Relaxed structures from a DFT study of Zn at the coincidence interface of Rh(111) with TiN(001)

They can include metastable forms and reference structures, such as a clean host or a free molecule. Learned potentials proposed many of the starting structures, and made any amorphous part.

A periodic cell (N44Rh95Ti44Zn), relaxed in r2SCAN with the first 38 atoms held:
184
Lattice="-2.6874 9.3093 0 -10.7495 0 0 0.4083 1.3822 21.9983" pbc="T T T"
N -6.881 10.196 18.382
Ti -6.222 1.343 18.542
N -8.317 1.757 18.542
N -1.761 2.547 18.546
Ti -3.831 2.932 18.534
N -5.904 3.469 18.491
Ti -7.936 3.831 18.547
N -10.029 4.297 18.529
N -3.457 5.067 18.523
Ti -5.543 5.539 18.524
N -7.606 6.022 18.494
N -11.761 6.814 18.474
N -5.158 7.612 18.507
Ti -7.256 8.15 18.543
N -9.307 8.539 18.509
Ti -4.852 9.744 18.547
Ti -10.439 2.173 18.62
Ti -1.404 4.754 18.635
Ti -9.648 6.369 18.592
Ti -3.11 7.27 18.577
Ti -11.348 8.917 18.623
N -2.752 9.334 18.558
Rh -2.211 2.111 20.636
Rh -3.568 4.478 20.612
Rh -7.611 6.613 20.608
Rh -4.902 6.829 20.635
Rh -8.946 8.991 20.632
Rh -7.676 2.021 20.659
Rh -6.253 4.283 20.658
Rh -3.489 9.085 20.696
Rh -4.891 2.052 20.825
Rh -9.053 4.38 20.77
Rh -6.227 9.084 20.819
Rh -2.175 6.724 20.885
Rh -10.283 2.064 21.022
Rh -0.878 4.394 21.004
Rh -10.323 6.718 20.964
Rh -11.631 9.037 21.001
Rh -6.692 4.525 0.896
Rh -8.047 6.85 0.948
Rh -8.052 2.208 0.957
Rh -5.347 2.223 0.958
Rh -2.686 2.225 1.022
Rh -9.369 4.546 1.045
Rh -4.018 4.575 0.964
Rh -5.341 6.896 0.973
Rh -9.408 9.175 0.953
Rh -6.693 9.216 0.995
Rh -10.707 6.885 1.13
Rh -2.661 6.864 1.102
Rh -12.044 9.214 1.147
Rh -4.017 9.195 1.055
Rh -10.703 2.22 1.159
Rh -1.305 4.538 1.152
Rh -5.365 3.764 3.138
Rh -6.706 6.081 3.141
Rh -6.696 1.439 3.175
Rh -4.032 1.431 3.168
Rh -1.337 1.435 3.237
Rh -8.021 3.765 3.191
Rh -2.696 3.764 3.22
Rh -9.356 6.094 3.247
Rh -4.037 6.086 3.199
Rh -8.049 8.413 3.179
Rh -5.376 8.411 3.187
Rh -9.35 1.444 3.282
Rh -10.7 3.77 3.282
Rh -12.05 6.098 3.264
Rh -10.698 8.429 3.278
Rh -2.664 8.413 3.251
Rh -2.688 0.643 5.368
Rh -10.72 0.66 5.411
Rh -5.383 0.652 5.397
Rh -6.712 2.98 5.422
Rh -4.041 2.978 5.364
Rh -1.327 2.987 5.391
Rh -8.045 5.31 5.447
Rh -5.389 5.303 5.367
Rh -2.668 5.305 5.381
Rh -12.054 7.648 5.449
Rh -6.73 7.636 5.379
Rh -4.014 7.616 5.373
Rh -8.025 0.659 5.488
Rh -9.368 2.995 5.472
Rh -10.715 5.329 5.466
Rh -9.381 7.636 5.495
Rh -2.672 2.198 7.506
Zn -4.024 4.536 7.509
Rh -1.317 4.522 7.549
Rh -5.381 6.873 7.503
Rh -2.677 6.853 7.539
Rh -6.734 9.199 7.538
Rh -4.016 9.164 7.52
Rh -10.742 2.203 7.571
Rh -5.382 2.188 7.57
Rh -6.735 4.513 7.604
Rh -12.079 9.193 7.628
Rh -8.021 2.202 7.739
Rh -9.375 4.549 7.719
Rh -10.731 6.889 7.712
Rh -8.049 6.85 7.685
Rh -9.379 9.175 7.778
Rh -3.992 1.441 9.701
Rh -1.333 1.406 9.747
Rh -2.693 3.741 9.711
Rh -5.296 3.764 9.717
Rh -4.049 6.062 9.689
Rh -5.368 8.408 9.675
Rh -9.471 1.414 9.798
Rh -10.82 3.718 9.765
Rh -6.649 6.043 9.782
Rh -1.427 6.038 9.772
Rh -2.733 8.379 9.79
Rh -10.839 8.439 10.038
Rh -7.963 8.36 10.009
Rh -6.669 1.399 10.075
Rh -8.079 3.737 10.091
Rh -9.461 6.092 10.09
Ti -1.733 2.642 11.977
Ti -3.427 5.094 12.023
Ti -5.1 7.579 11.97
Ti -4.126 0.843 12.08
Ti -8.369 1.759 12.117
Ti -5.872 3.424 12.075
Ti -10.075 4.27 12.11
Ti -7.601 5.976 12.12
Ti -11.797 6.851 12.085
Ti -2.742 9.451 12.095
N -6.268 1.332 12.185
N -7.967 3.858 12.206
N -9.675 6.374 12.2
N -7.244 8.085 12.166
Ti -9.332 8.536 12.163
N -11.377 8.921 12.178
N -10.422 2.189 12.319
N -3.802 3.006 12.3
N -1.376 4.706 12.329
N -5.511 5.529 12.286
N -3.081 7.241 12.301
N -4.783 9.785 12.28
N -6.868 10.2 14.242
Ti -6.266 1.333 14.289
N -8.339 1.742 14.275
Ti -10.426 2.177 14.334
N -1.738 2.587 14.314
Ti -3.797 3.001 14.283
N -5.892 3.432 14.266
Ti -7.973 3.857 14.309
N -10.051 4.285 14.29
Ti -1.378 4.721 14.311
N -3.446 5.122 14.301
Ti -5.518 5.547 14.289
N -7.605 5.973 14.263
Ti -9.688 6.383 14.3
N -11.759 6.823 14.276
Ti -3.09 7.25 14.295
N -5.158 7.661 14.27
Ti -7.229 8.085 14.284
N -9.317 8.512 14.259
Ti -11.401 8.925 14.315
N -2.715 9.361 14.286
Ti -4.779 9.771 14.286
N -6.266 1.327 16.413
Ti -8.343 1.737 16.411
Ti -1.74 2.583 16.446
N -3.816 3.005 16.434
Ti -5.896 3.45 16.386
N -7.973 3.862 16.431
Ti -10.049 4.279 16.438
Ti -3.442 5.108 16.439
N -5.525 5.546 16.434
Ti -7.61 6.004 16.39
N -9.681 6.403 16.433
Ti -11.758 6.82 16.434
Ti -5.158 7.638 16.407
N -7.237 8.09 16.414
Ti -9.319 8.528 16.377
Ti -2.72 9.356 16.43
N -4.793 9.768 16.438
Ti -6.866 10.189 16.358
N -10.415 2.161 16.481
N -1.373 4.692 16.478
N -3.085 7.232 16.457
N -11.394 8.94 16.451

A periodic cell (N44Rh95Ti44Zn), relaxed in r2SCAN with the first 38 atoms held:
184
Lattice="-2.6874 9.3093 0 -10.7495 0 0 0.4083 1.3822 21.9983" pbc="T T T"
N -6.881 10.196 18.382
Ti -6.222 1.343 18.542
N -8.317 1.757 18.542
N -1.761 2.547 18.546
Ti -3.831 2.932 18.534
N -5.904 3.469 18.491
Ti -7.936 3.831 18.547
N -10.029 4.297 18.529
N -3.457 5.067 18.523
Ti -5.543 5.539 18.524
N -7.606 6.022 18.494
N -11.761 6.814 18.474
N -5.158 7.612 18.507
Ti -7.256 8.15 18.543
N -9.307 8.539 18.509
Ti -4.852 9.744 18.547
Ti -10.439 2.173 18.62
Ti -1.404 4.754 18.635
Ti -9.648 6.369 18.592
Ti -3.11 7.27 18.577
Ti -11.348 8.917 18.623
N -2.752 9.334 18.558
Rh -2.211 2.111 20.636
Rh -3.568 4.478 20.612
Rh -7.611 6.613 20.608
Rh -4.902 6.829 20.635
Rh -8.946 8.991 20.632
Rh -7.676 2.021 20.659
Rh -6.253 4.283 20.658
Rh -3.489 9.085 20.696
Rh -4.891 2.052 20.825
Rh -9.053 4.38 20.77
Rh -6.227 9.084 20.819
Rh -2.175 6.724 20.885
Rh -10.283 2.064 21.022
Rh -0.878 4.394 21.004
Rh -10.323 6.718 20.964
Rh -11.631 9.037 21.001
Rh -6.69 4.526 0.909
Rh -8.052 6.848 0.938
Rh -8.052 2.209 0.956
Rh -5.346 2.221 0.958
Rh -2.687 2.225 1.028
Rh -4.018 4.578 0.956
Rh -5.344 6.9 0.982
Rh -9.406 9.179 0.954
Rh -6.692 9.213 0.987
Rh -9.374 4.547 1.056
Rh -10.702 6.891 1.122
Rh -2.658 6.866 1.103
Rh -12.043 9.214 1.147
Rh -4.017 9.196 1.053
Rh -10.702 2.218 1.157
Rh -1.308 4.541 1.151
Rh -5.367 3.766 3.13
Rh -6.707 6.084 3.148
Rh -6.694 1.439 3.176
Rh -4.03 1.436 3.175
Rh -1.338 1.436 3.238
Rh -8.019 3.766 3.192
Rh -2.693 3.761 3.22
Rh -9.357 6.1 3.246
Rh -4.035 6.088 3.196
Rh -8.047 8.416 3.178
Rh -5.375 8.413 3.181
Rh -9.352 1.447 3.286
Rh -10.692 3.775 3.271
Rh -12.055 6.094 3.272
Rh -10.699 8.427 3.276
Rh -2.663 8.42 3.251
Rh -10.726 0.668 5.417
Rh -5.379 0.657 5.407
Rh -2.687 0.65 5.372
Rh -6.717 2.981 5.417
Rh -4.048 2.977 5.367
Rh -1.323 2.984 5.391
Rh -8.048 5.309 5.446
Rh -5.387 5.311 5.362
Rh -2.667 5.296 5.376
Rh -6.73 7.642 5.377
Rh -4.017 7.63 5.369
Rh -12.053 7.653 5.447
Rh -8.029 0.664 5.49
Rh -9.374 2.997 5.473
Rh -10.71 5.325 5.464
Rh -9.379 7.644 5.497
Zn -2.665 2.204 7.519
Rh -4.028 4.542 7.495
Rh -1.332 4.54 7.547
Rh -2.67 6.837 7.531
Rh -5.38 6.88 7.5
Rh -6.728 9.189 7.545
Rh -4.009 9.17 7.526
Rh -10.729 2.206 7.58
Rh -5.401 2.194 7.572
Rh -6.709 4.521 7.602
Rh -12.081 9.19 7.629
Rh -8.024 2.217 7.731
Rh -9.37 4.561 7.72
Rh -10.725 6.884 7.708
Rh -8.051 6.853 7.686
Rh -9.378 9.172 7.786
Rh -3.96 1.447 9.687
Rh -5.305 3.748 9.73
Rh -2.685 3.728 9.71
Rh -4.04 6.075 9.687
Rh -5.36 8.406 9.688
Rh -9.462 1.413 9.801
Rh -1.328 1.408 9.753
Rh -10.826 3.722 9.763
Rh -1.413 6.041 9.777
Rh -6.651 6.052 9.775
Rh -2.717 8.374 9.773
Rh -10.827 8.445 10.037
Rh -7.96 8.359 10.019
Rh -6.656 1.397 10.071
Rh -8.069 3.742 10.084
Rh -9.458 6.094 10.093
Ti -3.428 5.082 11.933
Ti -4.134 0.844 12.049
Ti -5.107 7.58 12.016
Ti -8.368 1.76 12.122
Ti -1.725 2.64 12.07
Ti -5.871 3.427 12.107
Ti -10.068 4.272 12.098
Ti -7.602 5.973 12.115
Ti -11.802 6.848 12.103
Ti -2.744 9.456 12.051
N -6.265 1.332 12.187
N -7.969 3.858 12.204
N -9.674 6.375 12.2
N -7.248 8.085 12.163
Ti -9.332 8.535 12.168
N -11.379 8.919 12.18
N -10.416 2.187 12.317
N -3.803 3.005 12.297
N -1.383 4.713 12.328
N -5.505 5.526 12.29
N -3.08 7.236 12.296
N -4.784 9.785 12.277
N -6.867 10.199 14.242
Ti -6.264 1.327 14.292
N -8.339 1.741 14.276
Ti -10.42 2.172 14.335
N -1.738 2.587 14.302
Ti -3.8 3.004 14.285
N -5.892 3.432 14.268
Ti -7.976 3.859 14.312
N -10.052 4.285 14.289
Ti -1.382 4.726 14.309
N -3.446 5.121 14.316
Ti -5.513 5.546 14.291
N -7.604 5.973 14.263
Ti -9.686 6.381 14.301
N -11.76 6.824 14.276
Ti -3.09 7.248 14.291
N -5.159 7.66 14.264
Ti -7.232 8.089 14.283
N -9.318 8.512 14.261
Ti -11.405 8.927 14.314
N -2.716 9.359 14.285
Ti -4.78 9.768 14.283
N -6.266 1.327 16.414
Ti -8.345 1.737 16.411
Ti -1.739 2.582 16.436
N -3.816 3.005 16.435
Ti -5.896 3.45 16.385
N -7.973 3.863 16.432
Ti -10.049 4.278 16.438
Ti -3.442 5.108 16.447
N -5.525 5.546 16.434
Ti -7.611 6.003 16.39
N -9.681 6.402 16.433
Ti -11.76 6.82 16.433
Ti -5.156 7.639 16.402
N -7.238 8.091 16.413
Ti -9.318 8.528 16.377
Ti -2.72 9.355 16.434
N -4.793 9.767 16.437
Ti -6.866 10.188 16.359
N -10.414 2.161 16.482
N -1.373 4.693 16.477
N -3.085 7.232 16.456
N -11.396 8.94 16.45

A periodic cell (N44Rh95Ti44Zn), relaxed in r2SCAN with the first 38 atoms held:
184
Lattice="-2.6874 9.3093 0 -10.7495 0 0 0.4083 1.3822 21.9983" pbc="T T T"
N -6.881 10.196 18.382
Ti -6.222 1.343 18.542
N -8.317 1.757 18.542
N -1.761 2.547 18.546
Ti -3.831 2.932 18.534
N -5.904 3.469 18.491
Ti -7.936 3.831 18.547
N -10.029 4.297 18.529
N -3.457 5.067 18.523
Ti -5.543 5.539 18.524
N -7.606 6.022 18.494
N -11.761 6.814 18.474
N -5.158 7.612 18.507
Ti -7.256 8.15 18.543
N -9.307 8.539 18.509
Ti -4.852 9.744 18.547
Ti -10.439 2.173 18.62
Ti -1.404 4.754 18.635
Ti -9.648 6.369 18.592
Ti -3.11 7.27 18.577
Ti -11.348 8.917 18.623
N -2.752 9.334 18.558
Rh -2.211 2.111 20.636
Rh -3.568 4.478 20.612
Rh -7.611 6.613 20.608
Rh -4.902 6.829 20.635
Rh -8.946 8.991 20.632
Rh -7.676 2.021 20.659
Rh -6.253 4.283 20.658
Rh -3.489 9.085 20.696
Rh -4.891 2.052 20.825
Rh -9.053 4.38 20.77
Rh -6.227 9.084 20.819
Rh -2.175 6.724 20.885
Rh -10.283 2.064 21.022
Rh -0.878 4.394 21.004
Rh -10.323 6.718 20.964
Rh -11.631 9.037 21.001
Rh -6.692 4.522 0.896
Rh -8.05 6.844 0.936
Rh -8.054 2.203 0.957
Rh -5.348 2.223 0.969
Rh -2.685 2.222 1.023
Rh -9.37 4.543 1.047
Rh -4.017 4.573 0.955
Rh -5.345 6.892 0.98
Rh -9.402 9.174 0.964
Rh -6.69 9.209 0.987
Rh -10.701 6.884 1.122
Rh -2.659 6.86 1.102
Rh -4.019 9.19 1.054
Rh -10.704 2.217 1.159
Rh -1.307 4.537 1.153
Rh -12.046 9.206 1.152
Rh -5.366 3.756 3.131
Rh -6.697 1.434 3.176
Rh -4.032 1.425 3.171
Rh -1.337 1.426 3.237
Rh -8.022 3.761 3.191
Rh -2.694 3.76 3.219
Rh -9.356 6.09 3.247
Rh -6.704 6.077 3.15
Rh -4.04 6.086 3.196
Rh -8.05 8.408 3.172
Rh -5.377 8.407 3.193
Rh -2.657 8.414 3.241
Rh -9.348 1.443 3.284
Rh -10.699 3.764 3.281
Rh -12.055 6.089 3.273
Rh -10.696 8.419 3.278
Rh -5.381 0.643 5.401
Rh -2.683 0.627 5.372
Rh -10.719 0.651 5.41
Rh -6.716 2.968 5.417
Rh -4.042 2.968 5.366
Rh -1.32 2.976 5.387
Rh -5.384 5.296 5.356
Rh -2.673 5.302 5.376
Rh -12.055 7.647 5.445
Rh -6.728 7.625 5.389
Rh -4.011 7.623 5.375
Rh -8.026 0.647 5.486
Rh -9.364 2.986 5.471
Rh -10.709 5.321 5.47
Rh -8.039 5.306 5.452
Rh -9.374 7.633 5.501
Rh -2.675 2.186 7.506
Rh -4.021 4.53 7.495
Rh -1.335 4.514 7.548
Rh -2.653 6.833 7.531
Zn -5.387 6.852 7.503
Rh -6.733 9.191 7.545
Rh -4.019 9.171 7.524
Rh -10.739 2.2 7.574
Rh -5.382 2.195 7.57
Rh -6.719 4.496 7.607
Rh -12.08 9.189 7.626
Rh -8.021 2.198 7.731
Rh -9.371 4.528 7.723
Rh -8.07 6.838 7.699
Rh -10.729 6.873 7.712
Rh -9.373 9.169 7.777
Rh -3.991 1.428 9.696
Rh -5.312 3.748 9.735
Rh -2.679 3.727 9.718
Rh -4.06 6.071 9.67
Rh -5.362 8.367 9.66
Rh -9.473 1.402 9.796
Rh -1.343 1.399 9.767
Rh -10.821 3.716 9.763
Rh -1.42 6.027 9.778
Rh -6.641 6.051 9.771
Rh -2.737 8.373 9.772
Rh -7.952 8.344 10.018
Rh -10.838 8.432 10.035
Rh -6.663 1.395 10.071
Rh -8.082 3.731 10.091
Rh -9.464 6.085 10.098
Ti -3.436 5.094 11.928
Ti -1.73 2.642 12.033
Ti -4.131 0.848 12.068
Ti -8.372 1.76 12.116
Ti -5.871 3.429 12.101
Ti -10.073 4.272 12.102
Ti -7.604 5.976 12.106
Ti -11.805 6.849 12.102
Ti -5.107 7.603 12.061
Ti -2.742 9.454 12.072
N -6.269 1.334 12.186
N -7.969 3.861 12.206
N -9.676 6.375 12.202
N -7.25 8.091 12.162
Ti -9.333 8.539 12.162
N -11.38 8.921 12.178
N -10.42 2.193 12.322
N -3.806 3.011 12.304
N -1.381 4.713 12.332
N -5.511 5.538 12.283
N -3.083 7.236 12.29
N -4.785 9.791 12.281
N -4.182 0.894 14.243
Ti -6.267 1.332 14.291
N -8.34 1.743 14.275
Ti -10.421 2.176 14.335
N -1.739 2.591 14.309
Ti -3.8 3.011 14.283
N -5.893 3.434 14.267
Ti -7.976 3.863 14.31
N -10.053 4.287 14.291
Ti -1.385 4.726 14.306
N -3.447 5.124 14.315
Ti -5.514 5.545 14.291
N -7.607 5.975 14.261
Ti -9.687 6.382 14.299
N -11.76 6.825 14.276
Ti -3.088 7.247 14.298
N -5.16 7.665 14.262
Ti -7.237 8.086 14.284
N -9.319 8.514 14.259
Ti -11.404 8.928 14.314
N -2.716 9.361 14.285
Ti -4.777 9.778 14.289
N -6.266 1.328 16.413
Ti -8.345 1.738 16.412
Ti -1.74 2.585 16.442
N -3.817 3.007 16.435
Ti -5.898 3.452 16.385
N -7.974 3.863 16.431
Ti -10.049 4.279 16.441
Ti -3.443 5.109 16.448
N -5.526 5.547 16.434
Ti -7.611 6.005 16.39
N -9.682 6.403 16.433
Ti -11.759 6.821 16.433
Ti -5.158 7.64 16.396
N -7.239 8.092 16.414
Ti -9.319 8.53 16.377
Ti -2.72 9.357 16.433
N -4.794 9.77 16.439
Ti -6.867 10.19 16.359
N -10.415 2.162 16.482
N -1.374 4.694 16.478
N -3.085 7.232 16.457
N -11.395 8.941 16.45

A periodic cell (N44Rh95Ti44Zn), relaxed in r2SCAN with the first 38 atoms held:
184
Lattice="-2.6874 9.3093 0 -10.7495 0 0 0.4083 1.3822 21.9983" pbc="T T T"
N -6.881 10.196 18.382
Ti -6.222 1.343 18.542
N -8.317 1.757 18.542
N -1.761 2.547 18.546
Ti -3.831 2.932 18.534
N -5.904 3.469 18.491
Ti -7.936 3.831 18.547
N -10.029 4.297 18.529
N -3.457 5.067 18.523
Ti -5.543 5.539 18.524
N -7.606 6.022 18.494
N -11.761 6.814 18.474
N -5.158 7.612 18.507
Ti -7.256 8.15 18.543
N -9.307 8.539 18.509
Ti -4.852 9.744 18.547
Ti -10.439 2.173 18.62
Ti -1.404 4.754 18.635
Ti -9.648 6.369 18.592
Ti -3.11 7.27 18.577
Ti -11.348 8.917 18.623
N -2.752 9.334 18.558
Rh -2.211 2.111 20.636
Rh -3.568 4.478 20.612
Rh -7.611 6.613 20.608
Rh -4.902 6.829 20.635
Rh -8.946 8.991 20.632
Rh -7.676 2.021 20.659
Rh -6.253 4.283 20.658
Rh -3.489 9.085 20.696
Rh -4.891 2.052 20.825
Rh -9.053 4.38 20.77
Rh -6.227 9.084 20.819
Rh -2.175 6.724 20.885
Rh -10.283 2.064 21.022
Rh -0.878 4.394 21.004
Rh -10.323 6.718 20.964
Rh -11.631 9.037 21.001
Rh -6.69 4.528 0.898
Rh -8.048 6.853 0.94
Rh -8.053 2.212 0.97
Rh -5.342 2.222 0.966
Rh -2.684 2.229 1.021
Rh -9.367 4.552 1.045
Rh -4.015 4.582 0.966
Rh -5.34 6.9 0.972
Rh -9.403 9.18 0.954
Rh -6.688 9.213 0.986
Rh -10.699 6.893 1.122
Rh -2.656 6.87 1.101
Rh -12.039 9.213 1.144
Rh -4.016 9.197 1.059
Rh -10.701 2.224 1.155
Rh -1.301 4.543 1.153
Rh -5.365 3.769 3.134
Rh -6.701 6.089 3.146
Rh -6.69 1.443 3.177
Rh -4.032 1.444 3.166
Rh -1.332 1.435 3.236
Rh -8.018 3.774 3.193
Rh -2.687 3.765 3.219
Rh -9.355 6.101 3.244
Rh -4.033 6.09 3.186
Rh -8.043 8.419 3.18
Rh -5.371 8.422 3.189
Rh -9.34 1.453 3.274
Rh -10.695 3.774 3.281
Rh -12.052 6.102 3.271
Rh -10.697 8.433 3.279
Rh -2.662 8.423 3.251
Rh -10.718 0.666 5.414
Rh -5.38 0.664 5.398
Rh -2.693 0.653 5.365
Rh -6.713 2.984 5.42
Rh -4.04 2.991 5.366
Rh -1.317 2.979 5.388
Rh -8.041 5.321 5.446
Rh -5.382 5.321 5.358
Rh -2.664 5.315 5.372
Rh -6.723 7.65 5.385
Rh -4.014 7.639 5.371
Rh -8.028 0.671 5.493
Rh -9.363 2.999 5.466
Rh -10.706 5.335 5.465
Rh -12.055 7.668 5.452
Rh -9.378 7.651 5.5
Rh -2.676 2.211 7.502
Rh -1.326 4.528 7.543
Rh -4.024 4.56 7.491
Rh -2.659 6.85 7.533
Rh -5.372 6.879 7.505
Rh -6.745 9.198 7.546
Zn -4.004 9.192 7.529
Rh -10.735 2.23 7.568
Rh -5.37 2.207 7.572
Rh -6.708 4.531 7.605
Rh -12.064 9.204 7.637
Rh -8.013 2.236 7.736
Rh -9.363 4.56 7.714
Rh -10.725 6.888 7.71
Rh -8.048 6.854 7.697
Rh -9.378 9.19 7.779
Rh -3.975 1.44 9.697
Rh -1.334 1.398 9.739
Rh -5.301 3.762 9.727
Rh -2.672 3.755 9.711
Rh -4.032 6.085 9.691
Rh -5.324 8.417 9.669
Rh -9.47 1.423 9.801
Rh -10.815 3.736 9.764
Rh -1.401 6.046 9.771
Rh -6.645 6.059 9.788
Rh -2.709 8.399 9.758
Rh -7.944 8.367 10.015
Rh -10.822 8.452 10.039
Rh -6.65 1.411 10.071
Rh -8.069 3.75 10.091
Rh -9.445 6.11 10.091
Ti -1.734 2.634 11.969
Ti -3.434 5.086 11.97
Ti -5.114 7.578 12.007
Ti -4.132 0.844 12.087
Ti -8.364 1.754 12.116
Ti -5.871 3.424 12.096
Ti -10.075 4.268 12.105
Ti -7.602 5.97 12.129
Ti -11.804 6.852 12.086
Ti -2.741 9.442 12.12
N -6.269 1.33 12.186
N -7.97 3.856 12.207
N -9.675 6.371 12.201
N -7.245 8.085 12.168
Ti -9.328 8.529 12.165
N -11.377 8.917 12.181
N -10.423 2.183 12.31
N -3.803 3.002 12.305
N -1.381 4.708 12.332
N -5.511 5.523 12.289
N -3.085 7.236 12.299
N -4.78 9.784 12.267
N -6.868 10.198 14.242
Ti -6.265 1.329 14.293
N -8.34 1.739 14.274
Ti -10.427 2.176 14.333
N -1.738 2.585 14.312
Ti -3.793 3.003 14.283
N -5.892 3.429 14.268
Ti -7.977 3.854 14.312
N -10.053 4.283 14.288
Ti -1.382 4.719 14.303
N -3.447 5.119 14.31
Ti -5.517 5.544 14.293
N -7.606 5.97 14.265
Ti -9.691 6.379 14.301
N -11.76 6.82 14.276
Ti -3.093 7.24 14.295
N -5.159 7.659 14.266
Ti -7.232 8.083 14.286
N -9.318 8.51 14.261
Ti -11.4 8.925 14.315
N -2.716 9.357 14.284
Ti -4.781 9.77 14.289
N -6.266 1.327 16.414
Ti -8.344 1.736 16.41
Ti -1.739 2.582 16.445
N -3.816 3.004 16.435
Ti -5.897 3.449 16.387
N -7.974 3.861 16.432
Ti -10.05 4.276 16.439
Ti -3.441 5.106 16.445
N -5.525 5.545 16.435
Ti -7.611 6.002 16.389
N -9.682 6.402 16.434
Ti -11.759 6.819 16.435
Ti -5.158 7.637 16.402
N -7.239 8.089 16.415
Ti -9.319 8.527 16.378
Ti -2.721 9.355 16.425
N -4.793 9.768 16.438
Ti -6.865 10.188 16.357
N -10.416 2.161 16.48
N -1.373 4.691 16.478
N -3.085 7.23 16.458
N -11.395 8.938 16.451

A periodic cell (N44Rh95Ti44Zn), relaxed in r2SCAN with the first 38 atoms held:
184
Lattice="-2.6874 9.3093 0 -10.7495 0 0 0.4083 1.3822 21.9983" pbc="T T T"
N -6.881 10.196 18.382
Ti -6.222 1.343 18.542
N -8.317 1.757 18.542
N -1.761 2.547 18.546
Ti -3.831 2.932 18.534
N -5.904 3.469 18.491
Ti -7.936 3.831 18.547
N -10.029 4.297 18.529
N -3.457 5.067 18.523
Ti -5.543 5.539 18.524
N -7.606 6.022 18.494
N -11.761 6.814 18.474
N -5.158 7.612 18.507
Ti -7.256 8.15 18.543
N -9.307 8.539 18.509
Ti -4.852 9.744 18.547
Ti -10.439 2.173 18.62
Ti -1.404 4.754 18.635
Ti -9.648 6.369 18.592
Ti -3.11 7.27 18.577
Ti -11.348 8.917 18.623
N -2.752 9.334 18.558
Rh -2.211 2.111 20.636
Rh -3.568 4.478 20.612
Rh -7.611 6.613 20.608
Rh -4.902 6.829 20.635
Rh -8.946 8.991 20.632
Rh -7.676 2.021 20.659
Rh -6.253 4.283 20.658
Rh -3.489 9.085 20.696
Rh -4.891 2.052 20.825
Rh -9.053 4.38 20.77
Rh -6.227 9.084 20.819
Rh -2.175 6.724 20.885
Rh -10.283 2.064 21.022
Rh -0.878 4.394 21.004
Rh -10.323 6.718 20.964
Rh -11.631 9.037 21.001
Rh -6.688 4.528 0.9
Rh -8.046 6.85 0.939
Rh -8.048 2.214 0.958
Rh -5.344 2.224 0.96
Rh -2.682 2.231 1.032
Rh -9.365 4.551 1.047
Rh -4.015 4.579 0.956
Rh -5.338 6.897 0.972
Rh -9.404 9.181 0.965
Rh -6.684 9.212 0.992
Rh -10.697 6.889 1.119
Rh -2.656 6.867 1.106
Rh -12.04 9.217 1.144
Rh -4.014 9.198 1.053
Rh -10.696 2.222 1.159
Rh -1.299 4.544 1.152
Rh -5.36 3.769 3.135
Rh -6.698 6.087 3.148
Rh -6.69 1.445 3.181
Rh -4.031 1.437 3.171
Rh -1.326 1.434 3.237
Rh -8.017 3.77 3.192
Rh -2.688 3.762 3.209
Rh -9.353 6.101 3.247
Rh -4.029 6.095 3.196
Rh -8.041 8.416 3.178
Rh -5.375 8.425 3.179
Rh -9.344 1.447 3.285
Rh -10.694 3.776 3.281
Rh -12.051 6.101 3.274
Rh -10.687 8.432 3.27
Rh -2.656 8.416 3.251
Rh -10.713 0.654 5.414
Rh -5.377 0.656 5.405
Rh -2.68 0.655 5.369
Rh -6.708 2.986 5.421
Rh -4.034 2.988 5.361
Rh -1.314 2.99 5.385
Rh -5.375 5.319 5.367
Rh -2.662 5.313 5.375
Rh -6.723 7.647 5.376
Rh -4.02 7.635 5.364
Rh -8.021 0.662 5.487
Rh -9.361 2.998 5.47
Rh -10.709 5.338 5.469
Rh -8.042 5.318 5.452
Rh -9.374 7.649 5.502
Rh -12.049 7.654 5.453
Rh -2.671 2.218 7.501
Rh -4.019 4.541 7.492
Rh -1.317 4.532 7.546
Rh -5.385 6.874 7.504
Zn -2.658 6.861 7.535
Rh -6.715 9.198 7.544
Rh -4.011 9.178 7.52
Rh -10.731 2.206 7.571
Rh -5.369 2.204 7.577
Rh -6.706 4.519 7.612
Rh -12.071 9.213 7.629
Rh -8.01 2.222 7.731
Rh -9.362 4.555 7.721
Rh -10.701 6.89 7.713
Rh -8.043 6.86 7.7
Rh -9.366 9.198 7.779
Rh -3.969 1.44 9.697
Rh -1.319 1.419 9.747
Rh -5.297 3.758 9.737
Rh -2.667 3.756 9.711
Rh -4.003 6.077 9.661
Rh -5.344 8.401 9.684
Rh -9.462 1.423 9.806
Rh -10.804 3.729 9.764
Rh -6.63 6.05 9.797
Rh -1.396 6.065 9.758
Rh -2.712 8.359 9.767
Rh -10.828 8.441 10.034
Rh -7.942 8.364 10.017
Rh -6.651 1.405 10.077
Rh -8.059 3.75 10.086
Rh -9.436 6.1 10.094
Ti -1.733 2.637 12.01
Ti -3.438 5.083 11.973
Ti -5.113 7.582 12.034
Ti -2.744 9.451 12.047
Ti -4.132 0.847 12.071
Ti -8.368 1.755 12.118
Ti -5.874 3.423 12.109
Ti -10.074 4.27 12.106
Ti -7.606 5.972 12.127
Ti -11.799 6.838 12.102
N -6.27 1.33 12.189
N -7.971 3.855 12.207
N -9.676 6.37 12.203
N -7.251 8.088 12.167
Ti -9.333 8.532 12.163
N -11.38 8.917 12.179
N -10.422 2.189 12.316
N -3.805 3 12.306
N -1.383 4.711 12.334
N -5.51 5.529 12.278
N -3.08 7.237 12.283
N -4.785 9.785 12.28
N -6.869 10.198 14.244
Ti -6.268 1.327 14.293
N -8.342 1.739 14.275
Ti -10.425 2.169 14.331
N -1.739 2.585 14.309
Ti -3.798 3.002 14.286
N -5.894 3.43 14.267
Ti -7.98 3.856 14.312
N -10.054 4.283 14.291
Ti -1.384 4.717 14.31
N -3.448 5.12 14.308
Ti -5.517 5.543 14.293
N -7.607 5.971 14.264
Ti -9.69 6.382 14.303
N -11.762 6.821 14.275
Ti -3.089 7.245 14.292
N -5.16 7.659 14.262
Ti -7.235 8.087 14.286
N -9.32 8.511 14.26
Ti -11.407 8.926 14.313
N -2.716 9.358 14.283
Ti -4.776 9.77 14.284
N -6.267 1.326 16.414
Ti -8.346 1.735 16.411
Ti -1.739 2.581 16.444
N -3.817 3.004 16.435
Ti -5.898 3.45 16.385
N -7.974 3.861 16.433
Ti -10.05 4.277 16.439
Ti -3.443 5.108 16.443
N -5.526 5.545 16.433
Ti -7.612 6.004 16.389
N -9.682 6.402 16.435
Ti -11.76 6.819 16.431
Ti -5.157 7.638 16.398
N -7.239 8.09 16.414
Ti -9.32 8.528 16.378
N -11.396 8.939 16.45
Ti -2.721 9.354 16.434
N -4.793 9.767 16.438
Ti -6.866 10.187 16.36
N -10.416 2.16 16.481
N -1.374 4.692 16.479
N -3.086 7.231 16.456
